Computed values

GGA-PBEsol run on Ga6AlInAs7Sb [Cm], -1.5% uniaxial strain along [001], other dimensions held finished: directionally averaged hole effective mass (harmonic mean) = 0.093 m0, elastic strain energy = 2.147 meV per atom, stress along the uniaxial loading direction (positive for tension) = -1.836 GPa
MACE-MPA-0 (machine-learned potential) run on Ti5Mo [P-3m1] (remark: doubtful: the cell is unstable against strain in DFT) finished: VRH shear modulus G = 20.25 GPa, Young's modulus (Voigt–Reuss–Hill average) = 57.22 GPa, elastic modulus C11 = 143.1 GPa, elastic modulus C12 = 112.6 GPa, elastic modulus C13 = 86.17 GPa, elastic modulus C33 = 135.9 GPa
MACE-MPA-0 (machine-learned potential) run on La2P [I4/mmm] (remark: without LO-TO splitting) finished: top zone-centre optical mode = 222 cm^-1
WC run on Zr6FeBi2 [P-62m] finished: atomic volume = 21.4 Å³/atom
WC run on TiTa2Mo [F-43m] finished: computed band gap = 0.00 eV
PET-OMat-S (machine-learned potential) run on FeNi7B4 [Cmm2] finished: bulk elastic modulus = 249 GPa
HSE06 hybrid DFT run on Sr3RuFe2O9 [P4/mmm] finished: maximum local spin moment = 3.890 μ_B
PET-OMAD-S+D3(BJ) (machine-learned potential) run on InGa3Se4Te2 [Cm] finished: bulk elastic modulus = 35 GPa
HSE06 hybrid DFT run on MgZnHg2SeTe3 [Pm] finished: energy per atom referenced to the Pmm2 atomic arrangement = -4.912 meV per atom
MACE-MPA-0 (machine-learned potential) run on La2Cu2AlInGa4 [Pmm2], +0.75% biaxial strain in the (100) plane finished: elastic strain energy = 0.955 meV per atom, average in-plane stress (σxx + σyy)/2 (tensile > 0) = 0.988 GPa
BEEF-vdW run on Ru3Co2Ag5 [R-3m] finished: net magnetic moment μ = 0.81 μB/atom
HSE12 run on Rb2KCu3P2 [R-3m] finished: strong optical absorption onset E_onset at 10 μm⁻¹ = 2.793 eV, R(589 nm) = 21.90 %, refractive index at 589 nm = 2.759, optical constant k at λ = 589 nm = 0.000, refractive index at 193 nm = 1.684, optical constant k at λ = 193 nm = 1.211
GGA-PBEsol run on NiCuPt [Imma], at 4.5 GPa finished: net magnetic moment μ = 0.19 μB/atom
SevenNet-0 (machine-learned potential) run on AuAg2Sn3 [P6_3/mmc] (remark: without LO-TO splitting) finished: top zone-centre optical mode = 138 cm^-1
PBEsol+DMFT run on NiAgB2F8 [P-3m1], on the lattice of PdAgB2F8 finished: computed band gap = 2.76 eV
GGA-PBEsol run on AlCrRh4Ga2 [P4/mmm], at 6 GPa finished: a = 4.183 angstrom, length of lattice vector c = 5.923 angstrom, density ρ = 10.09 g/cm^3, nearest-neighbor distance averaged over all atoms = 2.557 angstrom, distance from aluminum to the closest atom in its first coordination shell = 2.552 angstrom, d_max from Al to its first coordination shell = 2.552 angstrom